{"formula": "Au4AgSn3", "sg": "Pmm2", "case": "+2% uniaxial strain along [001]", "xc": "optB88-vdW", "remark": "doubtful: it relaxed to a cell whose proportions differ from the given one's by over 8%", "volume [Å³ per atom]": 23.4}
{"formula": "Ge2Mo3SiTi3", "sg": "P-62m", "xc": "TPSS", "volume [Å³ per atom]": 15.3}
{"formula": "PdTi4Zn", "sg": "Cmmm", "xc": "DFT-PBEsol", "volume [Å³ per atom]": 15.7}
{"formula": "PbS2", "sg": "I4/mcm", "xc": "DFT-PBEsol", "volume [Å³ per atom]": 22.9}
{"formula": "Rh5Co", "sg": "P4/mmm", "xc": "DFT-PBEsol", "volume [Å³ per atom]": 13.0}
{"formula": "MgO6Zn5", "sg": "P-3m1", "xc": "mBEEF", "remark": "doubtful: the cell isn't fully relaxed", "volume [Å³ per atom]": 9.8}
{"formula": "Al4N2PSb", "sg": "Pm", "case": "+1.5% [001] uniaxial strain", "xc": "DFT-r2SCAN", "volume [Å³ per atom]": 16.3}
{"formula": "germanium ditelluride", "sg": "I4/mcm", "xc": "DFT-HSE06", "volume [Å³ per atom]": 27.8}